First-principles data

Formula, Symmetry, Case, Method, Remark, Result, expt.
Pt₅S₂Se₆Te₂, Cm, -, r²SCAN+D3(BJ), -, a-axis length 32.49 Å; cell parameter along the b axis 3.753 Å; cell length c 5.243 Å, -
KAgSiF₆, P312, "Ca_{Ag}, 1 out of 6", r2SCAN, -, "a-axis length 5.772 Å; cell length c 4.978 Å; doped-site bond distance d_avg, averaged over the 6 nearest neighbours 2.251 Å; atomic volume change ΔΩ/Ω_0 0.724 %", -
MgWRh₆, P4/mmm, "Al_{Mg}, 1 out of 4", r2SCAN, -, "a-axis length 5.427 Å; cell length c 3.816 Å; doped-site bond distance d_avg, averaged over the 12 nearest neighbours 2.700 Å; atomic volume change ΔΩ/Ω_0 -0.436 %", -
BaMnFeP2, I-4m2, "S substituting for P, 1 in 10", PBEsol, -, "a-axis length 3.789 Å; cell length c 12.08 Å; doped-site bond distance d_avg, averaged over the 4 nearest neighbours 2.166 Å; atomic volume change ΔΩ/Ω_0 -0.577 %", -
Co₃Pd₂, P-6m2, "Fe_{Co} (site 1 of 4), x_Fe = 16.7%", PBEsol, -, "a-axis length 2.616 Å; cell length c 20.91 Å; doped-site bond distance d_avg, averaged over the 12 nearest neighbours 2.585 Å; atomic volume change ΔΩ/Ω_0 0.834 %", -
Y₅CS₅, P-1, -, r2SCAN, -, a-axis length 5.450 Å; cell parameter along the b axis 6.723 Å; cell length c 7.668 Å, -
MoFePtNi, I-4m2, -, r2SCAN, doubtful, a-axis length 3.675 Å; cell length c 7.842 Å; ρ 12.72 g cm⁻³; mean nearest-neighbour distance 2.599 Å; shortest interatomic distance d_min 2.599 Å, -
Hf2InN, P63/mmc, -, r2SCAN, -, a-axis length 3.232 Å; cell length c 14.80 Å, c = 14.74 Å (Cr2AlC type)
Sc₆Zr₂O, C2/m, -, r2SCAN, -, a-axis length 11.74 Å; cell parameter along the b axis 3.219 Å; cell length c 10.15 Å; ρ 4.053 g cm⁻³; mean nearest-neighbour distance 2.575 Å; conventional unit-cell parameter β 90.40 deg, -
RhAsTe, P2₁3, -, HSE06, -, a-axis length 6.160 Å; ρ 8.678 g cm⁻³; mean nearest-neighbour distance 2.536 Å; mean Te–neighbor distance (4 nearest neighbors) 2.616 Å, "RhAsTe (pyrite-type derivative): density 8.66 g/cm³ (298 K, X-ray density)"
CdHg₂Zn₂S₅, R3m, "Bi_{Cd}, 1 out of 4", r2SCAN, -, "a-axis length 4.006 Å; cell length c 50.95 Å; doped-site bond distance d_avg, averaged over the 4 nearest neighbours 2.688 Å; atomic volume change ΔΩ/Ω_0 1.756 %", -
SrLaCoH₆, F-43m, "Pd_{Co}, 1 out of 8", PBEsol, -, "a-axis length 7.296 Å; doped-site bond distance d_avg, averaged over the 6 nearest neighbours 1.825 Å; atomic volume change ΔΩ/Ω_0 1.055 %", -
MgZn4S4Se, Imm2, -, HSE06, -, a-axis length 3.907 Å; cell parameter along the b axis 3.908 Å; cell length c 27.66 Å; ρ 3.877 g cm⁻³; mean nearest-neighbour distance 2.379 Å; shortest interatomic distance d_min 2.361 Å, -
Ga8TeSe5S2, P1, -, rVV10, -, a-axis length 3.844 Å; cell parameter along the b axis 6.636 Å; cell length c 16.60 Å, -
In₃Al₃P₅Sb, Pm, "Ga_{In} (next to 4 P), 1 out of 6", r2SCAN, -, "a-axis length 5.707 Å; cell parameter along the b axis 4.055 Å; cell length c 12.30 Å; doped-site bond distance d_avg, averaged over the 4 nearest neighbours 2.409 Å; atomic volume change ΔΩ/Ω_0 -1.956 %", -
La₆NiSn₂, Fm-3m, -, r2SCAN, -, a-axis length 10.38 Å, -